Crystal & Symmetry & Case & Method & Remark & Surface energy [J/m²] \\
\hline
TiMo2 & I4/mmm & (110) surface, 6.6 Å film & MACE-MPA-0 (machine-learned potential) & - & 2.57 \\
LaCoAl & Pbcm & (100) surface, 16.7 Å film & DFT-PBEsol & - & 0.78 \\
Sc6Se5S & C2/m & (010) surface, 5.7 Å film & DFT-PBEsol & - & 0.91 \\
GaTa4B & P4/mcc & (110) surface, 8.5 Å thick film & DFT-PBEsol & - & 3.00 \\
Sc3AuAl2 & P4/mmm & (110) surface, 9.6 Å film & DFT-PBEsol & - & 1.42 \\
Al6Ni2Co3Rh & C2/m & (001) surface, 12.2 Å thick film & CHGNet 0.3.0 (machine-learned potential) & - & 1.15 \\
Zn4Pt5Sc & P4/mmm & (101) surface, 11.4 Å thick film & r2SCAN+D3(BJ)+SOC & doubtful: it includes the strain energy of another functional's geometry & 2.24 \\
NiPt4Fe5 & Pmmm & (110) surface, 4.3 Å thick film & PET-OMat-S (machine-learned potential) & - & 1.73 \\